Calculated properties

## a-HfO₂ (6.7 OH/nm²), tetrakis(dimethylamido)hafnium adsorbed on a full inhibitor layer of benzoic acid (bound by PhCOOH + OH* → C7H5O2* + H2O; 5.0 per nm²), slab cell with a surface area of 1.19 nm²
rev-vdW-DF2//r2SCAN+rVV10 results
remark: not checked against measurements; one patch of a glass that a learned potential made
non-dissociative adsorption energy (negative if bound): -0.65 eV